First-principles data

hydroxylated (0001) surface of wurtzite ZnO with 5.6 bridging OH groups per nm², B atom (bonded to 3 F, and to O of the surface) of intact adsorbed BF3, coverage 0.92 × 10¹⁴ cm⁻² by PBEsol ΔSCF on r2SCAN+rVV10 geometries (remark: its lab check passed, but had no case like this; the slab has an unscreened polarization field; the slab's own field lowers the top's lines by roughly 0.2 eV against the substrate's; a bond of the surface opens) => EB(B 1s) (adsorbate-free surface E_vac = 0, calibrated to one experimental line) 197.12 eV
bare Mo(110), band of the wag of NH2 bonded to two Mo (one mode per cell) at the reacting site before the step NH2* → NH* + H* (earlier: NH2 is adsorbed alone), 1.1 nm² cell by r2SCAN+rVV10 (remark: not checked against measurements) => infrared band strength per cell for out-of-plane polarisation 0.0 km/mol
gas-phase protolysis Ti(N(CH3)2)2Cl2 + N2H4 → Ti(N(CH3)2)(NH2NH)Cl2 + HN(CH3)2 by transition-state theory with Eckart tunneling on PBE0-D3(BJ)//ωB97X-D3(BJ) (remark: the same calculation in ωB97M-V missed its lab check on rates) => log10 k at 100 °C (high-pressure limit, k in cm³ molecule⁻¹ s⁻¹) -18.5, log10 k at 200 °C (high-pressure limit, k in cm³ molecule⁻¹ s⁻¹) -18.0, log10 k at 300 °C (high-pressure limit, k in cm³ molecule⁻¹ s⁻¹) -17.6, log10 k at 400 °C (high-pressure limit, k in cm³ molecule⁻¹ s⁻¹) -17.3
amorphous In-Zn oxide (In:Zn = 2:1), hydroxyl's H at interstitial H (charge -1; with two electrons trapped on metals) by HSE06 on r2SCAN geometries (remark: such values missed their lab check, which had only other elements; a learned potential made the glass; most sites may ionize in a larger cell; some sites aren't minima in HSE06; most sites include a lasting rearrangement of the glass; most sites are probably less stable than at charge +1) => arithmetic mean of the ²H C_Q magnitudes at 33 sites 0.250 MHz, min abs(C_Q) for ²H over 33 sites 0.197 MHz, maximum magnitude of the ²H quadrupolar coupling constant C_Q over 33 sites 0.309 MHz, standard deviation (1σ) of the magnitude of the ²H quadrupolar coupling constant C_Q over 33 sites 0.028 MHz, size of the quadrupole coupling C_Q of ²H, mean over the 6 sites where its O is bonded to 2 In 0.251 MHz, ²H C_Q magnitude (mean of the 7 sites on O bonded to 2 In and 1 Zn) 0.249 MHz
α-quartz SiO2 in P3221, Al on Si's site next to interstitial F, in its lowest form at each charge by HSEsol (remark: the supercell may bias an open shell's anisotropy; not checked against measurements) => lowest diagonal component of the elastic dipole tensor in its principal axes, for charge state -1 and a Fermi level at the valence band edge (positive if it swells the crystal) 4.5 eV, intermediate principal component of the defect elastic dipole in charge state -1, Fermi energy at the valence-band maximum, positive for a defect that expands the host 7.8 eV, maximum principal elastic dipole, charge -1, EF − E_VBM = 0 (positive for expansion) 10.3 eV
the reaction Si3H8* → SiH3SiH2SiH2* + H* on Ni/Si-terminated NiSi(111) precovered with 6.9 Cl per nm², 1.16 nm² cell by optB88-vdW//rev-vdW-DF2 (remark: the same calculation in rev-vdW-DF2 missed its lab check on clean surfaces' barriers; an adsorbed state may be short-lived) => activation energy (Ea) relative to the adsorbed reactant state 0.43 eV
gaseous Co(EtCp)F, name: (ethylcyclopentadienyl)fluorocobalt by binary-encounter-Bethe (BEB) theory on Hartree-Fock orbitals with an ωB97M-V threshold (remark: not checked against measurements; its ionization threshold is unsure) => ionization rate constant Kiz for Maxwellian electrons at Te = 2 eV 4.9e-16 m³/s, ionization rate constant Kiz for Maxwellian electrons at Te = 3 eV 3.5e-15 m³/s, ionization rate constant Kiz for Maxwellian electrons at Te = 5 eV 2.1e-14 m³/s, ionization rate constant Kiz for Maxwellian electrons at Te = 10 eV 1.1e-13 m³/s
gallium mononitride, Fe_Ga–Al_Ga center, charge 0, spin 5/2, about C1 symmetry, nucleus: Ga with 4 N at 1.94 to 1.95 Å, 3.2 Å from the atom with the most spin, mean of 2 alike by r2SCAN on HSE06 geometries => spin-up minus spin-down electron count in the atom's Voronoi cell 0.011 electrons
reaction RhCl(CO)2* + H* → Rh(CO)2* + HCl* on Si-terminated MnP-type RhSi(011) (axes b < a < c) precovered with 12.6 H per nm², 1.58 nm² of surface per periodic cell by rev-vdW-DF2 (remark: this method missed its lab check on clean surfaces' barriers; the layer rearranges into a higher form than its reference, and a lower one may exist; it may split as it lands) => Ea relative to separately adsorbed reactants 1.32 eV
an As vacancy near the interface of Al2O3 on As-terminated In0.5Ga0.5As(001), 1.1 Å into the In0.5Ga0.5As from interface 1, the upper As-terminated (001) face of In0.5Ga0.5As against Al2O3, at a site bonded to 1 Al + 1 Ga + 1 In by TASK (remark: one site in one model; shallow levels aren't counted) => thermodynamically stable charge state for all Fermi levels in the In0.5Ga0.5As gap 1 e
antiparallel bilayer of CdI2-type ZnBr2 on ZrS2 in AbC CbA stacking, sites labeled bottom to top, uppercase for anions and lowercase for cations, strained to the same lattice parameter by HSE06-D3(BJ) on r2SCAN+rVV10 geometries (remark: not checked against measurements) => electrostatic potential jump from the vacuum below to the vacuum above 64.6 mV
bulk solid FeF3 in R-3c, etch reaction FeF3(s) + 2 Hhfac(g) → FeF(hfac)2(g) + 2 HF(g) by ωB97M-V//r2SCAN+rVV10 (remark: only r2SCAN+rVV10 has a lab check's verdict) => net reaction energy per atom removed 1.71 eV
aluminium nitride, Li_Al–B_Al center, charge 0, spin 1, about C1 symmetry, nucleus: Al with 4 N at 1.87 to 1.91 Å, 3.03 Å from the atom with the most spin by r2SCAN on HSE06 geometries => ²⁷Al quadrupolar coupling constant 4.72 MHz, spin-up minus spin-down electron count in the atom's Voronoi cell -0.003 electrons
antiferrodistortive strontium titanium trioxide, V_Ti–F_O center, charge -3, on the O site with 2 Ti at 1.96 Å and 4 Sr at 2.67 to 2.85 Å, atom: O with 1 Ti at 1.78 Å and 4 Sr at 2.51 to 2.78 Å, 2.1 Å from the defect by PBEsol ΔSCF on r2SCAN geometries (remark: such values missed their lab check) => O 1s XPS chemical shift vs. the equivalent site in the defect-free crystal -0.46 eV, O 1s binding energy minus its site-averaged value in the defect-free lattice -0.47 eV
P substituting for Si at the tetragonal MoSi2(110)/Ta-terminated WC-type TaN(0001) coincidence interface, 1 solute per 0.71 nm², 4:9 surface unit cell match, twist angle 0.1°, TaN strain 2.8% and 2.5% by PBEsol (remark: not checked against measurements; an idealized interface, with no sites tried inside the TaN) => min E_seg vs. substitutional solute in bulk MoSi2 (E_seg < 0: segregation favored) -0.41 eV
aqueous cleavage of the Si-Si bond of SiF3-SiH2CH3 (a cluster model of carbon-doped silicon) by F⁻, 1 M etchant, 3 more waters treated explicitly, associative channel by r2SCAN-D4/SMD//B3LYP-D4 (remark: this method missed its lab check) => relative Gibbs energy of intermediate 1 (adduct, 25 °C, separated reactants = 0) -17.1 kJ/mol, relative free energy of TS2 at 25 °C (Si-O bond formation, separated reactants taken as zero) 6.9 kJ/mol, relative free energy at 25 °C of the adduct formed as the second intermediate, with the sum of the isolated reactants set to zero 2.5 kJ/mol, Gibbs energy of the third transition state relative to the separated reactants (Si-Si breaks and H transfer, 25 °C) 67.8 kJ/mol, Gibbs free energy change from the separated reactants to the product complex at 25 °C -132.0 kJ/mol